| crystal | symmetry | system | functional | remark | distance between Si and its closest neighboring atom at the core, charge -1 [Å] | q_Löwdin(Si) at the dislocation core, defect charge q = -1 [e] | distance r from the core center, most stable site, charge state -1 [Å] | Voronoi excess volume, before segregation, of its most favourable core site at charge -1 [%] |
|---|---|---|---|---|---|---|---|---|
| gallium arsenide (GaAs) | F$\bar{4}$3m | substitutional Si on the As site at the Ga core of the Lomer edge dislocation, Burgers vector 1/2⟨110⟩, line along ⟨110⟩, glide plane (001), core structure: 5/7 ring, one defect per 16.0 Å of line | r2SCAN meta-GGA | the crystal between the cell's cores is strongly sheared | 2.45 | -0.03 | 2.7 | 23.7 |